Computed values

At the PET-OMat-S (machine-learned potential) level, monoclinic Ge5SnSiC5 (Pm, #6) (remark: doubtful: the cell and its end members may not have kept one structure) shows a mixing energy relative to Ge5Si2C5 and Ge5Sn2C5 in the Pm structure of 89.24 meV atom⁻¹.